Calculated properties

Compound & Space group & System & Functional & Remark & Result \\
\hline
Ir self-diffusion in bulk fcc Ir & - & - & RPBE & the same calculation in r2SCAN missed its lab check & E$_f$(V_Ir) 1.58 eV; formation energy of the Ir self-interstitial atom (SIA) 8.62 eV \\
HfO$_2$ on InP(001) (In-term.) & - & O atom (bonded to 3 Hf at 2.10 to 2.12 Å; 5.2 Å into the amorphous HfO2 from the interface) in a stack & HSE06 ΔSCF & atoms' shifts narrowly missed their lab check; one small model of the interface & O 1s BE shift (reference: mean peak position inside the amorphous HfO$_2$ film) 0.45 eV \\
an isolated pair of neutral K and Lu atoms & - & lowest electronic state found, spin-unrestricted & scalar-relativistic MP2 & unlike r2SCAN's & net number of unpaired spins at a separation of 1.1 Å 2; net number of unpaired spins at a separation of 1.2 Å 2; net number of unpaired spins at a separation of 1.3 Å 2; net number of unpaired spins at a separation of 1.4 Å 2 \\
β-ZrF$_4$ (100) surface & - & reaction Zr* + 4 F* + 4 HCl(g) → Zr vacancy + ZrCl4(g) + 4 HF(g) at a top Zr atom (originally bonded to 6 F), 1.54 nm² cell & r²SCAN+rVV10 & this method missed its lab check on which materials etch & overall reaction energy per atom removed 4.24 eV \\
α-cristobalite SiO2(101) with 4.9 single silanols per nm² & - & etch step (*O)2Si(OH)2 + H2O(g) → (*O)Si(OH)3 + *OH (H2O breaking the Si-O back bond; once the site has reacted with 1 H2O), 1.63 nm² cell & r²SCAN+rVV10 & charges from the smooth valence density & partial charge (Bader) on the reacting silicon at the transition state 3.23 e; partial charge (Bader) on the reacting hydrogen at the transition state 0.67 e \\
reaction MoO2Cl2(g) + 8 SiHCl3(g) → MoSi2(s) + 3 SiCl4(g) + 2 SiCl3OH(g) + SiCl2(g) + 6 HCl(g) & - & - & rev-vdW-DF2 & this method missed its lab check, putting depositions too far uphill & reaction energy from total electronic energies 1.81 eV; reaction free energy at 200 °C with each gas at 1 bar 0.25 eV; reaction free energy at 300 °C with each gas at 1 bar -0.09 eV; reaction free energy at 400 °C with each gas at 1 bar -0.42 eV \\
Ta & Im-3m & C migration by the interstitial mechanism, under 1 bar each of CH4 and H2, as if the solution stayed dilute and no compound formed & RPBE + harmonic transition-state theory on rescaled r²SCAN geometries and vibrations & the same calculation in r2SCAN missed its lab check on diffusivities; beyond the dilute limit, so only a formal value & common logarithm of the permeability coefficient in atoms per metre per second at 100 °C 8.0; common logarithm of the permeability coefficient in atoms per metre per second at 400 °C 16.8; common logarithm of the permeability coefficient in atoms per metre per second at 800 °C 21.1 \\
W solute at the Σ9 (221)[1$\bar{1}$0] STGB in fcc Cu & - & substituting for Cu, 5.21 solute atoms per nm² & LAK + Landauer transport & the same calculation in r2SCAN missed its lab check on pure metals' clean boundaries; may not be converged & solute-induced increase in specific grain boundary resistance 0.856 fΩ m²; areal resistance 1.11 fΩ m²; R̄ 55.8 %; Landauer G/A 0.5029 ×10¹⁵ S/m² \\
3-hexyne adsorbed on bare Co(0001) & - & coverage 0.68 per nm², intact & vdW-DF2 & the same calculation in r2SCAN+rVV10 missed its lab check & adsorption energy E$_{ads}$ (negative = exothermic) -1.43 eV \\
reaction Ru(cymene)(chd)* → Ru(cyclo[C(CH(CH3)2)CHCHC(CH2)CHCH])(chd)* + H* on Ru(0001) precovered with 5.7 NH per nm² & - & 1.59 nm² cell, chd: 1,3-cyclohexadiene, cymene: p-cymene & rev-vdW-DF2 & this method missed its lab check on clean surfaces' barriers; any barrier to entering the layer is left out & apparent activation energy relative to the gas-phase reactant -0.49 eV \\
silicon–manganese neutral-atom pair in isolation & - & lowest electronic state found, relative to the separate atoms & scalar-relativistic Hartree-Fock & not checked against measurements & E$_{int}$ at R = 0.15 Å 11847.6 eV; E$_{int}$ at R = 0.2 Å 6781.8 eV; E$_{int}$ at R = 0.25 Å 4334.2 eV; E$_{int}$ at R = 0.3 Å 2877.5 eV; E$_{int}$ at R = 0.35 Å 1944.4 eV; E$_{int}$ at R = 0.4 Å 1359.8 eV \\
formation of Mo(N(CH$_3$)$_2$)* and N(CH$_3$)$_2$* from Mo(N(CH$_3$)$_2$)2* on the Mo(321) slab & - & - & optB88-vdW//rev-vdW-DF2 & the same calculation in rev-vdW-DF2 missed its lab check & reaction barrier measured from the adsorbed reactant 0.37 eV \\